Simulation summary

bixbyite In$_{2}$O$_{3}$, point defect $\mathrm{Ru_{In}}$, charge +2, spin 3/2, on the In site with 6 O at a mean 2.18 Å, about S6 symmetry, nucleus: In with 6 O at 2.11 to 2.24 Å, 3.85 Å from the atom with the most spin, mean of 6 alike; DFT-HSE06 (remark: the isotropic part lacks core polarization); ¹¹⁵In isotropic hyperfine constant: 2.80 MHz; axial component of the ¹¹⁵In hyperfine tensor, (A∥ − a$_{iso}$)/2: 0.68 MHz
aqueous conversion of [In(C2HO4)(H2O)6]²⁺ (pentagonal bipyramidal, singlet, ligand bound by 1 carboxyl O, protonated at carboxyl O) to [In(C2HO4)(H2O)5]²⁺ (octahedral, singlet, ligand bound by 1 carboxyl O, protonated at carboxyl O), balanced by liquid water; ligand, in any protonation state: oxalate; PBE0-D3(BJ)/SMD//B3LYP-D4 with no outer waters (remark: not checked against measurements); standard Gibbs energy change (ΔG°, 25 °C): -24.0 kJ/mol
interstitial Ni inside the layer in free-standing monolayer 1T-PtSe2; dielectric-dependent range-separated hybrid r2SCAN (remark: such values missed their lab check); (-/0) CTL above the VBM: 1.72 eV; (-/0) CTL below the CBM: 0.75 eV; CTL (0/-1) w.r.t. vacuum: -4.72 eV
substrate-free HfO$_{2}$ film 6 cation layers thick, cut parallel to the (001) plane of the antipolar Pbca crystal, indexed on a 10.0 × 5.2 × 5.0 Å cell, bare; r2SCAN+rVV10 (remark: not checked against measurements); average bond distance in metal layer 1 counting inward from the surface (mean of top and bottom): 2.077 angstrom; average bond distance in metal layer 2 counting inward from the surface (mean of top and bottom): 2.129 angstrom; average bond distance in metal layer 3 counting inward from the surface (mean of top and bottom): 2.133 angstrom
surface-fluorinated β-Ga$_{2}$O$_{3}$(010), 11.6 F nm⁻², reaction Ga* + F* + Htfac(g) → Ga(tfac)* + HF(g) (tfac = trifluoroacetylacetonate) at a top Ga atom (originally bonded to 3 F and 2 O), 1.37 nm² cell; rev-vdW-DF2//r2SCAN+rVV10 (remark: not checked against measurements; a state may be metastable; the surface is metastable, as it has a lower form); reaction energy ΔE for taking up the ligand: -0.59 eV
(2×1) Si(100) with one fluorine atom chemisorbed on each atom of the surface dimers, etch step (*Si)2(*SiF)CF → the surface without it + CF2(g) (CF2 leaving, with its neighbour's F; C in place of the reacting Si atom), 1.18 nm² cell; RPBE//r2SCAN+rVV10 (remark: r2SCAN+rVV10 missed its lab check on barriers; for the first to leave a perfect terrace; the products lie above the transition state; the saddle covers only part of the step); reaction barrier height: 4.38 eV; max(E$_{later}$ − E$_{earlier}$) over all pairs of states on the reaction pathway, desorption included: 5.43 eV
β-Si$_{3}$N$_{4}$, point defect $\mathrm{Ir_{Si}}$, net spin 1 μB at charge 0 and 2 μB at charge -1; DFT-r2SCAN (remark: the spin is unsure; such barriers missed their lab check, and real ones can be far lower); E$_{b}$ (Marcus), electron capture, q = 0: 1.53 eV; Marcus barrier for valence-band hole capture by the -1 charge state: 0.90 eV
CH$_{3}$CHO* on Ru(10$\bar{1}$5); RPBE//rev-vdW-DF2 (remark: the same calculation in rev-vdW-DF2 missed its lab check on binding energies); harmonic Gibbs free energy of adsorption at 10 Pa and 200 °C: 0.43 eV; harmonic Gibbs free energy of adsorption at 10 Pa and 300 °C: 0.71 eV; harmonic Gibbs free energy of adsorption at 10 Pa and 400 °C: 0.98 eV
aqueous-phase reaction between HF and SiHF(GeH$_{3}$)$_{2}$ forming SiHF$_{2}$(GeH$_{3}$) and GeH$_{4}$, undissociated molecules at 1 mol/L in pure water, no explicit solvent; DLPNO-CCSD(T)/CBS//B3LYP-D4 plus ωB97M-V/SMD solvation (remark: checked against only a few measurements; the continuum hydrates HF too weakly); change in Gibbs energy on reaction at 25 °C: -120.6 kJ/mol
t-ZrO$_{2}$ (space group P42/nmc) with 6.25% Al on cation sites, 1.56% compensating V_O and 3.12% uncompensated V_O, each per O site, stress-free, one quasi-random Zr30Al2O61 cell; DFT (LDA) (remark: not checked against measurements); minimum pseudocubic lattice parameter: 5.005 angstrom; intermediate axis length of the pseudocubic unit cell: 5.009 angstrom; largest pseudocubic lattice parameter: 5.084 angstrom
the gas-phase dissociative ionization e⁻ + TaCl3Br → TaCl3⁺ + Br + 2 e⁻; CCSD(T)//ωB97X-D3(BJ) (remark: not checked against measurements); thermochemical reaction threshold ΔE(0 K): 11.19 eV
Sn-doped tetragonal Hf$_{0.5}$Zr$_{0.5}$O$_{2}$ (P42/nmc) with 12.5% of the cation sites substituted, stress-free, one quasi-random Hf14Zr14Sn4O64 cell; DFT-HSE06 (remark: not checked against measurements; the tetragonal cell is distorted, and is tetragonal only on average); calculated energy band gap (counting any defect levels): 5.57 eV
the gas-phase reaction SiCl3(CH2CH2CH3) + Si(OH)(OSiH3)3 → Si(OSiH3)3(OSiCl2(CH2CH2CH3)) + HCl, second reactant: a molecular model of a lone silanol; surface modeled: silica; r2SCAN-D4//ωB97X-D3(BJ) (remark: not checked against measurements); Δ$_{r}$H(298 K): -40.9 kJ/mol
an isolated pair of neutral Cr and Ru atoms, lowest electronic state found, relative to the separate atoms; scalar-relativistic PBE0 (remark: not checked against measurements); potential energy of interaction with the atoms 2 Å apart: -1.013 eV
the gas-phase dissociative ionization e⁻ + dmp → (CH3)2NCH2CH2CH⁺ (rearranged) + H + 2 e⁻, parent molecule: 3-dimethylaminopropyl radical; ωB97M-V//ωB97X-D3(BJ) (remark: not checked against measurements); thermochemical reaction threshold ΔE(0 K): 9.06 eV
zinc-blende AlAs (F-43m), Ti on Al's site, charge +1, no free-carrier scattering, 1e20 defects/cm³; PBEsol (partly with r2SCAN force constants) + T-matrix and Boltzmann transport (remark: the same calculation in r2SCAN missed its lab check on dopants that give free carriers; the defect's scattering is probably a little low); phonon thermal conductivity degradation (T = 300 K): 52 %; additional thermal resistivity at room temperature: 15 m K/kW
SiO2 on Si(001) under 1.5% biaxial tension, model's 26 Si atoms bonded to four O in the amorphous SiO2 in a stack; PBEsol on HSE06 geometries (remark: atoms' shifts narrowly missed their lab check; one small model of the interface; the frozen core made Si's shifts 12% too large in test molecules; includes this model's interface dipole); mean Si 2p chemical shift (initial state) from the average binding energy in the bulk-like Si region: 1.55 eV; lowest initial-state shift ΔE$_{B}$ of the Si 2p level relative to its mean in the interior of the silicon: 1.06 eV; max. initial-state Si 2p BE shift (vs. mean BE in the Si interior): 1.97 eV
breakup of surface-bound Rh(CH$_{2}$CHCH$_{2}$)$_{3}$ into adsorbed Rh(CH$_{2}$CHCH$_{2}$)$_{2}$ and CH$_{2}$CHCH$_{2}$ fragments on the (111) face of rhodium already carrying 3.8 NH per square nanometer, 1.57 nm² cell; optB88-vdW//rev-vdW-DF2 (remark: the same calculation in rev-vdW-DF2 missed its lab check on clean surfaces' barriers; the clean surface was searched harder than the layer; only an estimate, as no saddle converged; it binds differently on the clean surface; the clean surface's value is doubtful); change in apparent activation energy relative to the clean surface, both measured from the gas phase: 0.28 eV
Cu (Fm-3m), cleavage through a sheet of interstitial H in the (111) plane, 36.17 H per nm² or 2 per primitive cell of the plane, neutral cell, cut between atomic planes 2.06 Å apart; DFT-r2SCAN (remark: the guests by themselves already part the crystal); rigid-body separation energy E$_{sep}$ at a crack opening of 0.25 Å: -0.008 J/m2; rigid-body separation energy E$_{sep}$ at a crack opening of 0.45 Å: 0.003 J/m2; rigid-body separation energy E$_{sep}$ at a crack opening of 0.65 Å: 0.020 J/m2; rigid-body separation energy E$_{sep}$ at a crack opening of 0.9 Å: 0.040 J/m2; rigid-body separation energy E$_{sep}$ at a crack opening of 1.4 Å: 0.074 J/m2; rigid-body separation energy E$_{sep}$ at a crack opening of 2.2 Å: 0.097 J/m2
otherwise H-passivated 4H-SiC(0001), reaction C2H4(g) → C2H4* (addition to dangling bonds; one C atom bonds to each site) at two neighbouring top atoms (bare Si and bare Si), 0.98 nm² cell; r2SCAN+rVV10; interatomic distance of the shorter of the two new C-Si bonds after the reaction: 1.91 angstrom; interatomic distance of the longer of the two new C-Si bonds after the reaction: 1.91 angstrom
hydrogenated amorphous silicon carbide (SiC:H) with 42% H (modelled as Si40C44H60), reaction Si-CH3 + H2O → Si-OH + CH4 of one molecule with one Si-CH3 bond, at one 1.85 Å bond picked for a low transition state, with the attacked Si bonded to 4 C, and the leaving C to 3 H and 1 Si at angles of 105°, 111° and 116° to the bond; r2SCAN+rVV10 (remark: not checked against measurements; the glass is a bond-switching model); reactant complex energy with respect to the isolated molecule and the empty glass: -0.52 eV
Pt(111) (clean surface), reaction Mo(NMe2)4 → Mo(NMe2)3* + NMe2* (Mo(NMe2)4 = tetrakis(dimethylamido)molybdenum), 1.07 nm² cell; RPBE//r2SCAN+rVV10 (remark: not checked against measurements; its electronic state is in doubt; other bonds change too); energy change from isolated reactants to adsorbed products, surface annealed: 0.11 eV
gaseous SiCpCl2, name: dichloro(cyclopentadienyl)silicon; ωB97M-V//ωB97X-D3(BJ); cation relaxation energy (E$_{relaxed}$ − E$_{neutral}$ geometry): -1.96 eV; ΔE for anion relaxation from the neutral equilibrium structure: -1.06 eV
C (Fd-3m), interstitial N, charge +1, C2 but nearly C2v symmetry, local vibrational mode: the 3rd highest of 3; DFT-r2SCAN; vibrational frequency in the harmonic approximation: 1412 cm^-1; ν̃_harm (¹⁴N → ¹⁵N at the defect's N): 1393 cm^-1
gas-phase dissociative ionization e⁻ + SiMe2F2 → SiMeF2⁺ + CH3 + 2 e⁻; PBE0-D3(BJ)//ωB97X-D3(BJ) (remark: not checked against measurements); thermochemical reaction threshold ΔE(0 K): 11.78 eV
vacant Al site at the (10$\bar{1}$0)-oriented 180° domain wall in w-AlN, the zigzag inversion boundary IDB*, charge -3, one defect per 185 Å² of wall, wall moving held flat; r2SCAN on r2SCAN+rVV10 geometries (remark: not checked against measurements; uncorrected for its images' field, which can attract the wall); energy barrier for the domain wall to step through the defect in the easier direction: 4.085 eV; ΔE‡ of the domain-wall step through the defect, harder direction: 5.124 eV; maximum cumulative energy rise as the domain wall passes the defect, easier direction: 6.711 eV; highest overall energy barrier for domain-wall motion past the defect in the harder direction: 6.718 eV
ferroelectric LiTaO$_{3}$ (R3c, No. 161), point defect $\mathrm{Zn_{i}}$, in the growth that favours it most, with chemical potentials relative to the elements of 0 eV for Zn; r2SCAN with HSE06 band edges (remark: a lower state may be missing; not checked against measurements); charge-state +1 formation energy (E$_{F}$ at the VB maximum): -1.43 eV
gaseous SiMeF, name: fluoro(methyl)silicon; ωB97M-V without VV10//ωB97X-D3(BJ) (remark: not checked against measurements); isotropic static electronic polarizability: 6.75 Å³
gaseous MoCpMe(CO)3⁻, rearranged, anion of: tricarbonyl(cyclopentadienyl)(methyl)molybdenum; ωB97M-V//ωB97X-D3(BJ); spin multiplicity of the ground state: 2
two-atom system of uncharged Fe and Ag in free space, lowest electronic state found, spin-unrestricted; scalar-relativistic r2SCAN; expectation value of S² at a separation of 0.7 Å: 3.75; expectation value of S² at a separation of 0.8 Å: 3.76; expectation value of S² at a separation of 0.9 Å: 3.76; expectation value of S² at a separation of 1 Å: 3.76; expectation value of S² at a separation of 1.1 Å: 3.76; expectation value of S² at a separation of 1.2 Å: 3.76
gas-phase dissociative electron attachment e⁻ + SiCl2(PMe3) → SiCl2⁻ + PMe3; r2SCAN-D4//ωB97X-D3(BJ) (remark: not checked against measurements); thermochemical reaction threshold ΔE(0 K): -0.12 eV
sp²-bonded amorphous BN, one Ne atom, at one cell's lowest site, centred 3.02 Å from the nearest atom of the undisturbed glass, closest contact Ne to B 3.03 Å; PBE0-D3(BJ) on r2SCAN+rVV10 geometries (remark: not checked against measurements; the glass is a bond-switching model); insertion energy (from the gas phase, negative when bound): -0.09 eV